Simulation summary

(110)-oriented AlNbTiW surface in P4mm, no. 99, 6.9 Å slab; PBEsol+DMFT; maximum dynamically screened moment of a d shell in the paramagnetic state 0.179 Bohr magnetons; maximum instantaneous local moment of a d shell 1.774 Bohr magnetons; mass enhancement factor 1.107
MnFe3PtPd, (110) film, about 8 Å thick (on the ordered crystal's own axes), with Ni for the outermost Mn; DFT-PBEsol; max. atomic spin moment ms 3.043 Bohr magnetons
NiAs-type AlAs in P63/mmc, N substituting for As, 1 in 24; DFT-PBEsol; length of lattice vector a 3.709 Å; c-axis length 5.933 Å; average distance from the dopant site to its 6 nearest neighbors 2.311 Å; per-atom volume change ΔV/V0 -1.459 %
(11-20)-oriented Ag3Al3Cu2 surface in R3m, no. 160, 7.1 Å slab; DFT-PBEsol (remark: doubtful); DOS within ~0.2 eV of EF 0.338 states/eV per atom
(101)-oriented InSc3Zn2 surface in P4/mmm, no. 123, 9.5 Å slab; DFT-HSE06 (remark: doubtful: it includes the strain energy of another functional's geometry); specific surface energy 1.43 J m-2
Ru2Ta3W in P4/mmm, no. 123; DFT-r2SCAN; DOS within ~0.2 eV of EF 0.673 states/eV per atom
Ge2S2Se8Sn3 in Cm, no. 8; rVV10; cell volume per atom 25.0 Å^3/atom
InS2Y4 in P21/m, no. 11, neutral vacancy on the yttrium sublattice (VY) (4-fold site), 28-atom host supercell, chemical potentials taken from the elemental phases; DFT-r2SCAN; formation enthalpy 2.32 eV
Sr2Pt2In in C2/c, (100) surface, 19.9 Å film; DFT-PBEsol; DOS within ~0.2 eV of EF 0.467 states/eV per atom
Al2Co3Fe in P4/mmm, no. 123, neutral vacancy on the cobalt sublattice (VCo) (14-fold site), 24-atom host supercell, chemical potentials taken from the elemental phases; DFT-r2SCAN (remark: doubtful); formation enthalpy 1.71 eV
Mg2SiO4 in P-3m1, Sb substituting for Si, 1 in 6; r2SCAN+rVV10; ΔE_sub 7.07 eV
(110)-oriented Al5CoPd4 surface in P4/mmm, no. 123, 8.5 Å slab; DFT-HSE06; computed band gap 0.00 eV
Cs2Li3Br5 in C2/m, (010) surface, 6.5 Å film; HISS+SOC; computed direct band gap 5.405 eV
CoCuNi2 in P4/mmm, no. 123; DFT-PBEsol; length of lattice vector a 2.467 Å; c-axis length 6.963 Å
(100)-oriented CaPRh surface in I41md, no. 109, 8.2 Å slab; DFT-HSE06; DOS within ~0.2 eV of EF 0.366 states/eV per atom
AlInSTe2 in Cm, no. 8; rVV10; formation energy -0.47 eV atom⁻¹
(11-20)-oriented GeNSc2 surface in P63/mmc, no. 194, 8.0 Å slab; r2SCAN+rVV10; electron work function 3.05 eV
CaMg2AsP in Cmmm; GAM; formation energy -0.20 eV atom⁻¹
Al3CoNi2Ru2 in R3m, no. 160, neutral vacancy on the ruthenium sublattice (VRu) (14-fold site), 32-atom host supercell, chemical potentials taken from the elemental phases; DFT-HSE06 (remark: doubtful: it includes the strain energy of another functional's geometry); formation enthalpy 1.02 eV
NbTa2W5 in Pmm2, no. 25; DFT (LDA); DOS within ~0.4 eV of EF 0.805 states/eV per atom
ScPtAgZn, (110) film, about 9 Å thick; BEEF-vdW; electron work function 4.25 eV
YZnAsO in R-3m, (11-20) surface, 3.9 Å film; HISS (remark: doubtful: it includes the strain energy of another functional's geometry); specific surface energy 0.83 J m-2
CrNa3O4, film, in (100) orientation,, thickness ≈ 10 Å, indices referred to the ordered cell, S substituted for the outermost O; DFT-PBEsol; DOS within ~0.2 eV of EF 0.533 states/eV per atom; near-EF spin polarization 100 %; max. atomic spin moment ms 0.860 Bohr magnetons
La2PtSi2 in C2/m, no. 12; DFT-HSE06; DOS within ~0.4 eV of EF 0.441 states/eV per atom
YRuO3 in Pnma, (001) surface, 7.7 Å film; DFT-r2SCAN; magnetic moment per atom 0.47 μB per atom
S5Se3Sn3Zr in P3m1, no. 156; LC-ωPBE; computed largest Eg near the Fermi energy 6.433 eV; computed electronic gap between occupied and empty levels 6.433 eV
Al2BaSe2Te2 in Cccm, no. 66, neutral vacancy on the aluminum sublattice (VAl), supercell size: 28 atoms; BLYP; net μ_spin per cell 0.999 Bohr magnetons; max. atomic spin moment ms 0.366 Bohr magnetons
Cu9SbSn2 in C2/m, no. 12; HSE12s; DOS within ~0.4 eV of EF 0.194 states/eV per atom
Pd2Ni2GeSi in P4mm, Co substituting for Ni, 1 in 8; r2SCAN+rVV10; ΔE_sub 0.37 eV
AgBi2O6Ru in R3, no. 146, neutral vacancy on the bismuth sublattice (VBi) (site 2 of 2), 30-atom host supercell, chemical potentials taken from the elemental phases; DFT-PBEsol; formation enthalpy 3.06 eV
Co3Ni2Si5 in P4/mmm, no. 123; DFT-r2SCAN; formation energy -0.27 eV atom⁻¹
F6LiRu in P312, no. 149, neutral vacancy on the fluorine sublattice (VF), supercell size: 24 atoms; DFT-r2SCAN; net μ_spin per cell 8 Bohr magnetons; max. atomic spin moment ms 2.153 Bohr magnetons